Simulation summary

| Formula | System | Method | Remark | Isotropic ⁷³Ge hyperfine constant [MHz] | ⁷³Ge axial hyperfine parameter b (defined by A∥ = a + 2b) [MHz] |
|---|---|---|---|---|---|
| zinc-blende Si₀.₅Ge₀.₅ | Fᵢ defect, an ordered alloy, charge 0, spin 1/2, about Cs symmetry, nucleus: Ge with 1 F at 2.20 Å and 3 Si at 2.36 Å, with the most spin | PBEsol on HSE06 geometries | this charge is never the stable one; the isotropic part lacks core polarization | -66.3 | -10.9 |